DFT results

We ran r2SCAN+rVV10 on CoCp2 adsorbed on bare NiSi(010), in the setting Pnma, whose b is the shortest axis (undissociated, 0.89 molecules/nm²) (remark: partly dissociated, with a bond stretched by over 18%; the thin slab distorts; the surface is metastable, as it has a lower form; a bond of the surface opens) and found that its shortest bond from adsorbate Co to surface Si is 2.29 Å, its shortest bond from adsorbate C to surface Ni is 2.27 Å, its largest change in Co-C bond length on adsorption is 2.134 Å, its largest change in C-C bond length on adsorption is 0.090 Å and its largest change in C-H bond length on adsorption is 0.074 Å.